We ran PBE on the B31 MnP (100) surface (5.2 Å thin film) and found that its DOS within ~0.2 eV of E<sub>F</sub> is 0.742 states/eV per atom, its spin polarization around the Fermi energy is -35.47 % and its largest single-site spin moment (m<sub>max</sub>) is 2.562 Bohr magnetons.
We ran PBE on neutral Va<sub>Si</sub> (site 1 of 4) in ordered Zr<sub>0.5</sub>Ti<sub>0.5</sub>PtSi<sub>2</sub> (space group Pm) (supercell of 32 atoms) (remark: doubtful: the average over energy may be far from the value at the Fermi level itself, and can even change the other way) and found that its DOS within ~0.4 eV of E<sub>F</sub> is 0.453 states/eV per atom.
We ran PBEsol on ThCo<sub>2</sub>Si<sub>2</sub> (space group I4/mmm) (remark: without LO-TO splitting) and found that its ω<sub>max</sub>(Γ) is 384 1/cm.
When ordered Sn<sub>0.75</sub>Si<sub>0.25</sub>C (space group P-43m) is calculated with PBE, the E<sub>f</sub> is 0.56 eV/atom.